- monoclinic HfO2, nearest-neighbor Lu_{Hf}–S_{O} pair: HSE06 (remark: a level of Lu_Hf–S_O may be missing) pair binding energy (energy released on pairing) for EF at midgap 0.19 eV, pair binding energy (energy released on pairing) for EF at the CBM 0.07 eV, pair binding energy (energy released on pairing) for neutral pair from neutral constituents 1.59 eV